1. Ca2ZnSn (space group Amm2, No. 38): DFT (PBE) a-axis lattice constant 4.564 Å, b-axis lattice constant 4.331 Å, lattice parameter c 11.61 Å, ρ_calc 3.825 g cm⁻³, mean NN distance 3.042 Å, shortest interatomic contact 2.828 Å
2. Hf3ZrO8 (space group P-4m2, No. 115), neutral point defect v_Zr, 48-atom supercell, elemental reference states: DFT (PBE) (remark: doubtful) ΔE_f 15.9 eV
3. HfPdSi (space group Pnma), (010) surface, 9.7 Å film: DFT (PBE) WF 4.4 eV
4. P-AuBr, ultrathin sheet, N = 2 layers: MS2 electron affinity χ 3.4 eV